Crystal	Case	Method	Remark	Initial-state Zn 1s binding-energy shift (relative to its element's mean in the defect-free film) [eV]	Initial-state Zn 1s binding-energy shift (relative to the same atom without the defect) [eV]
amorphous In-Zn oxide (In:Zn = 1:3)	Zn atom (bonded to 5 O; 3.77 Å from the defect) at an O vacancy (charge 0; the missing O was bonded to 2 In and 2 Zn; nearest metals Zn at 1.6 Å, Zn at 1.8 Å, In at 1.9 Å, In at 2.8 Å and Zn at 2.9 Å)	DFT (r2SCAN)	not checked against measurements; a learned potential made the glass; with the core hole its sign may differ	0.04	0.01
a-GaZnO (Ga:Zn = 1:5)	Zn atom (bonded to 4 O; 3.34 Å from the defect) at interstitial H (charge -1; as H on metal; nearest metals Zn at 1.6 Å, Zn at 1.8 Å, Zn at 1.9 Å, Zn at 3.3 Å and Zn at 3.4 Å)	DFT (r2SCAN)	not checked against measurements; a learned potential made the glass; usually not the lowest form at this charge; without the cell's charged background, about 0.2 eV higher per unit of positive charge; with the core hole its sign may differ	-0.18	-0.42
amorphous InGaZnO4 of low density (5.53 g/cm³)	Zn atom (bonded to 4 O; to 5 O without the defect; 3.98 Å from the defect) at an O vacancy holding one H (charge +1; as H on metal; the missing O was bonded to 1 Ga and 2 Zn; nearest metals Ga at 1.7 Å, Zn at 1.8 Å, Zn at 2.4 Å, Zn at 3.3 Å and Zn at 3.4 Å)	DFT (r2SCAN)	not checked against measurements; a learned potential made the glass; without the cell's charged background, about 0.2 eV higher per unit of positive charge; with the core hole its sign may differ	0.27	0.16
amorphous oxide with a metal composition of In:Ga:Zn = 1:1:2	Zn atom (bonded to 4 O; 3.91 Å from the defect) at interstitial H (charge -1; as H on metal; nearest metals Zn at 1.5 Å, In at 2.0 Å, In at 3.3 Å, Zn at 3.6 Å and In at 3.7 Å)	DFT (r2SCAN)	not checked against measurements; a learned potential made the glass; usually not the lowest form at this charge; includes a lasting rearrangement of the glass; without the cell's charged background, about 0.2 eV higher per unit of positive charge; with the core hole its sign may differ	-0.53	0.01
amorphous In-Ga-Zn oxide (In:Ga:Zn = 1:1:4)	Zn atom (bonded to 4 O; to 3 O without the defect; 3.88 Å from the defect) at an O vacancy holding one H (charge +1; as H on metal; the missing O was bonded to 4 Zn; nearest metals Zn at 2.0 Å, Zn at 2.0 Å, Zn at 2.0 Å, Zn at 3.0 Å and Zn at 3.4 Å)	DFT (r2SCAN)	not checked against measurements; a learned potential made the glass; without the cell's charged background, about 0.2 eV higher per unit of positive charge; with the core hole its sign may differ	0.60	-0.52
amorphous oxide with a metal composition of In:Ga:Zn = 2:1:1	Zn atom (bonded to 4 O; 3.34 Å from the defect) at an O vacancy (charge +2; the missing O was bonded to 1 In and 2 Ga; nearest metals In at 2.0 Å, Ga at 2.6 Å, Ga at 2.7 Å, Zn at 3.1 Å and Zn at 3.3 Å)	DFT (r2SCAN)	not checked against measurements; a learned potential made the glass; without the cell's charged background, about 0.2 eV higher per unit of positive charge; with the core hole its sign may differ	0.17	0.09
amorphous oxide with a metal composition of In:Ga:Zn = 2:1:3	Zn atom (bonded to 4 O; 2.74 Å from the defect) at interstitial H (charge +1; as a hydroxyl; nearest metals Zn at 2.3 Å, Zn at 2.3 Å, Zn at 2.7 Å, Zn at 2.7 Å and Ga at 2.8 Å)	DFT (r2SCAN)	not checked against measurements; a learned potential made the glass; without the cell's charged background, about 0.2 eV higher per unit of positive charge; with the core hole its sign may differ	0.29	0.33
a-InZnO (In:Zn = 1:5)	Zn atom (bonded to 4 O; 3.41 Å from the defect) at an O vacancy holding one H (charge +1; as H on metal; the missing O was bonded to 4 Zn; nearest metals Zn at 2.0 Å, Zn at 2.1 Å, Zn at 2.2 Å, Zn at 2.6 Å and Zn at 3.6 Å)	DFT (r2SCAN)	not checked against measurements; a learned potential made the glass; includes a lasting rearrangement of the glass; without the cell's charged background, about 0.2 eV higher per unit of positive charge; with the core hole its sign may differ	0.15	0.07
amorphous oxide with a metal composition of In:Ga:Zn = 4:2:3	Zn atom (bonded to 4 O; 3.29 Å from the defect) at an O vacancy holding two H (charge +2; as one H on metal and a hydroxyl; the missing O was bonded to 3 In and 1 Zn; nearest metals In at 2.0 Å, Zn at 2.1 Å, In at 2.3 Å, In at 2.7 Å and Ga at 3.1 Å)	DFT (r2SCAN)	not checked against measurements; a learned potential made the glass; without the cell's charged background, about 0.2 eV higher per unit of positive charge; with the core hole its sign may differ	0.07	-0.22
a-GaZnO (Ga:Zn = 1:1)	Zn atom (with a share of the trapped electrons; neighbours O at 1.99, 2.00 and 2.06 Å; nearest metal Ga at 2.43 Å; 1.84 Å from the defect) at an O vacancy (charge 0; the missing O was bonded to 2 Ga and 1 Zn; nearest metals Ga at 1.4 Å, Zn at 1.8 Å, Ga at 2.1 Å, Ga at 3.3 Å and Zn at 3.3 Å)	DFT (r2SCAN)	not checked against measurements; a learned potential made the glass; with the core hole its sign may differ	0.65	0.57